First-principles data

Q: What does PBEsol on HSE06 geometries give for the P-F pair (P<sub>Si</sub>–F<sub>i</sub>) in 4H-silicon carbide (4H polytype, charge +1, spin 1/2, on the quasi-cubic site of Si, about C1 symmetry, nucleus: C with 1 P at 1.80 Å and 3 Si at 1.89 to 1.93 Å, 2.65 Å from the atom with the most spin) (remark: this charge is never the stable one)?
A: The ¹³C isotropic hyperfine parameter a<sub>iso</sub> is 13.7 MHz, the b(¹³C) (where A∥ = a + 2b) is 2.95 MHz and the Voronoi spin population of the atom is 0.026 electrons.